DFT results

1. CoIr₃ in Pmmm: PBEsol mean density of states in a window of roughly ±0.4 eV centred on EF 1.116 states/eV per atom, spin polarization around the Fermi energy -6.22 %, largest single-site spin moment (m_max) 1.191 μB
2. CoPt2Al4 in C2/m: r2SCAN V/N 14.6 Å³ per atom
3. cotunnite HfO2 in Pnma, Cu substituting for Hf, 1 in 16: AM05 (remark: doubtful: it includes the strain energy of another functional's geometry) substitution energy 11.75 eV
4. CrIn₂O₆ in I-42m: r2SCAN lattice constant a 3.949 Å, c lattice constant 14.24 Å, D_calc 5.649 g/cm3, average nearest-neighbour interatomic distance 1.891 Å, average bond length from In to its 6 closest atoms 2.190 Å